Compound & Space group & Case & Functional & Result \\
\hline
TaRhAl2 & P4/mmm & - & PBEsol & elastic stiffness coefficient c13 140.8 GPa; elastic stiffness coefficient c33 237.6 GPa; elastic stiffness coefficient c44 115.6 GPa; Drude ħω_p (rms average over x, y and z) 5.259 eV; bare in-plane plasma frequency ωp,ab 5.741 eV; intraband plasma frequency ωp (E ∥ c) 4.130 eV \\
Li2CN2 & I4/mmm & +3% biaxial strain in the (001) plane & PBEsol & elastic stiffness coefficient c13 38.27 GPa; elastic stiffness coefficient c33 112.6 GPa; elastic stiffness coefficient c44 6.60 GPa; strain energy per atom 3.859 meV per atom; half-trace of the in-plane stress tensor (compression negative) 1.829 GPa; Hill-averaged Poisson ratio 0.351 \\
lithium zirconium nitride & P-3m1 & biaxial ε∥ = +1.6%, (0001) plane & PBEsol & elastic stiffness coefficient c13 54.00 GPa; elastic stiffness coefficient c33 203.8 GPa; elastic stiffness coefficient c44 105.0 GPa; strain energy per atom 6.097 meV per atom; half-trace of the in-plane stress tensor (compression negative) 6.046 GPa; Hill-averaged Poisson ratio 0.160 \\
RbLaS2 & R-3m & - & PBEsol & elastic stiffness coefficient c13 24.26 GPa; elastic stiffness coefficient c33 61.30 GPa; elastic stiffness coefficient c44 22.09 GPa; Hill-averaged Poisson ratio 0.261; speed of sound (longitudinal, polycrystalline) 4.212 km/s; shear sound speed (polycrystalline) 2.394 km/s \\
InBPSb & R3m & - & r²SCAN+rVV10 & elastic stiffness coefficient c13 36.96 GPa; elastic stiffness coefficient c33 193.7 GPa; elastic stiffness coefficient c44 38.69 GPa; Hill-averaged Poisson ratio 0.246; theoretical Vickers hardness (Hv, empirical model) 7.377 GPa; speed of sound (longitudinal, polycrystalline) 5.221 km/s \\
PtCuAl2 & P4/mmm & - & PBEsol & elastic stiffness coefficient c13 159.6 GPa; elastic stiffness coefficient c33 184.5 GPa; elastic stiffness coefficient c44 93.21 GPa; Drude ħω_p (rms average over x, y and z) 7.418 eV; bare in-plane plasma frequency ωp,ab 7.169 eV; intraband plasma frequency ωp (E ∥ c) 7.892 eV \\
ZrMoSi2 & R-3m & - & PBEsol & elastic stiffness coefficient c13 136.1 GPa; elastic stiffness coefficient c33 169.1 GPa; elastic stiffness coefficient c44 103.6 GPa; Drude ħω_p (rms average over x, y and z) 3.842 eV; bare in-plane plasma frequency ωp,ab 4.364 eV; intraband plasma frequency ωp (E ∥ c) 2.489 eV \\
BeCdSSe & P3m1 & biaxial ε∥ = -2.25%, (0001) plane & PBEsol & elastic stiffness coefficient c13 46.06 GPa; elastic stiffness coefficient c33 175.3 GPa; elastic stiffness coefficient c44 23.13 GPa; strain energy per atom 7.053 meV per atom; half-trace of the in-plane stress tensor (compression negative) -2.548 GPa; Hill-averaged Poisson ratio 0.325 \\
ordered In0.5Al0.5P & P3m1 & biaxial ε∥ = +0.8%, (0001) plane & PBEsol & elastic stiffness coefficient c13 37.87 GPa; elastic stiffness coefficient c33 147.8 GPa; elastic stiffness coefficient c44 30.52 GPa; strain energy per atom 1.441 meV per atom; half-trace of the in-plane stress tensor (compression negative) 1.254 GPa; Hill-averaged Poisson ratio 0.281 \\
NbRu2Ir & P4/mmm & - & r2SCAN & elastic stiffness coefficient c13 238.3 GPa; elastic stiffness coefficient c33 428.7 GPa; elastic stiffness coefficient c44 221.8 GPa; Drude ħω_p (rms average over x, y and z) 7.342 eV; bare in-plane plasma frequency ωp,ab 7.284 eV; intraband plasma frequency ωp (E ∥ c) 7.457 eV \\
TiNbC2 & P-3m1 & - & PBEsol & elastic stiffness coefficient c13 129.6 GPa; elastic stiffness coefficient c33 659.6 GPa; elastic stiffness coefficient c44 130.6 GPa; Drude ħω_p (rms average over x, y and z) 4.630 eV; bare in-plane plasma frequency ωp,ab 4.883 eV; intraband plasma frequency ωp (E ∥ c) 4.079 eV \\
Ru2Ge3 & I4/mmm & - & r2SCAN & elastic stiffness coefficient c13 107.6 GPa; elastic stiffness coefficient c33 276.2 GPa; elastic stiffness coefficient c44 57.45 GPa; largest on-site spin moment 0.620 μB; Hill-averaged Poisson ratio 0.318; speed of sound (longitudinal, polycrystalline) 5.253 km/s \\
Ga2AlP2As & P3m1 & - & PBEsol & elastic stiffness coefficient c13 40.15 GPa; elastic stiffness coefficient c33 163.3 GPa; elastic stiffness coefficient c44 41.58 GPa; Hill-averaged Poisson ratio 0.254; theoretical Vickers hardness (Hv, empirical model) 7.155 GPa; speed of sound (longitudinal, polycrystalline) 5.995 km/s \\